Simulation summary

[SCAN] MoSeTe (P-6m2), W incorporated on the Mo sublattice (WMo) (next to 6 Se), 1 out of 8 (remark: doubtful: it includes the strain energy of another functional's geometry): substitution energy = 0.53 eV
[PET-OMAD-S (machine-learned potential)] GeNiPdSi (Pm), Pb incorporated on the Ge sublattice (PbGe) (next to 2 Ge, 2 Ni and 4 Pd), 1 out of 8: substitution energy = 1.25 eV
[DFT (PBEsol)] ordered Hf0.5Zr0.5N (P4/mmm), C incorporated on the N sublattice (CN) (next to 2 Hf and 4 Zr), 1 out of 16: substitution energy = 1.64 eV
[DFT (PBE)] YSc2InN4 (I-4m2), Hf substituting for Sc (site 1 of 2), 1 in 8 (remark: doubtful): substitution energy = 0.07 eV